First-principles data

monoclinic Li2NaN3C3O3 (space group Cm, no. 8) / DFT-PBE / average distance between Na and its 6 nearest neighbours 2.465 angstrom / average distance between Li and its 6 nearest neighbours 2.307 angstrom